Calculated properties

orthorhombic Bi24V2O41 [No. 16], Fe atom occupying a Bi lattice site (Fe_Bi) by r²SCAN, against HSE06's band edges => defect's donor level, below the conduction-band bottom 2.10 eV, defect's acceptor level, above the valence-band top 2.23 eV, defect's deepest level, from the nearer band edge 0.70 eV
rhombohedral CdInPS [No. 160], P-on-S antisite (P_S) by r²SCAN+rVV10, against HSE06's band edges => defect's donor level, below the conduction-band bottom 1.47 eV, defect's acceptor level, above the valence-band top 0.11 eV, defect's deepest level, from the nearer band edge 0.11 eV
ZrTaN3 [Pnma], Nb on Zr's site by a hydrogen-like model (on r²SCAN's band mass) (remark: a hydrogen-like estimate) => defect's donor level, below the conduction-band bottom 0.03 eV, defect's deepest level, from the nearer band edge 0.03 eV
PdSiSe3 [C2/m], interstitial As by r²SCAN+rVV10, against HSE06's band edges => defect's donor level, below the conduction-band bottom 1.28 eV, defect's acceptor level, above the valence-band top 1.43 eV, defect's deepest level, from the nearer band edge 0.55 eV
t-zirconia, interstitial Cu atom (Cu_i) by r²SCAN, against HSE06's band edges => defect's donor level, below the conduction-band bottom 0.68 eV, defect's deepest level, from the nearer band edge 2.23 eV, defect's acceptor level, above the valence-band top 5.02 eV
β-TaON [P21/c], interstitial C by r²SCAN, against HSE06's band edges => defect's donor level, below the conduction-band bottom 1.25 eV, defect's deepest level, from the nearer band edge 1.45 eV
monoclinic Sn3WO6 [No. 15], interstitial Cu atom (Cu_i) by r²SCAN+rVV10, against HSE06's band edges => defect's donor level, below the conduction-band bottom 0.31 eV, defect's acceptor level, above the valence-band top 2.34 eV, defect's deepest level, from the nearer band edge 0.47 eV
brookite titanium dioxide, Bi atom occupying a Ti lattice site (Bi_Ti) by r²SCAN, against HSE06's band edges => defect's donor level, below the conduction-band bottom 1.72 eV, defect's acceptor level, above the valence-band top 2.14 eV, defect's deepest level, from the nearer band edge 1.72 eV
monoclinic AgZnInSe3 [No. 8], interstitial Mg atom (Mg_i) by a hydrogen-like model (on r²SCAN+rVV10's band mass) (remark: a hydrogen-like estimate) => defect's donor level, below the conduction-band bottom 0.01 eV, defect's deepest level, from the nearer band edge 0.06 eV
rhombohedral BiAlO3 [No. 161], native O interstitial (O_i) by r²SCAN, against HSE06's band edges => defect's donor level, below the conduction-band bottom 3.19 eV, defect's acceptor level, above the valence-band top 2.60 eV, defect's deepest level, from the nearer band edge 1.54 eV
tetragonal CuCd2GaSe4 [No. 121], interstitial Zn atom (Zn_i) by a hydrogen-like model (on r²SCAN+rVV10's band mass) (remark: a hydrogen-like estimate) => defect's donor level, below the conduction-band bottom 0.01 eV, defect's deepest level, from the nearer band edge 0.04 eV
monoclinic palladium diselenide [No. 15], interstitial Na atom (Na_i) by a hydrogen-like model (on r²SCAN's band mass) (remark: a hydrogen-like estimate) => defect's donor level, below the conduction-band bottom 0.01 eV, defect's deepest level, from the nearer band edge 0.01 eV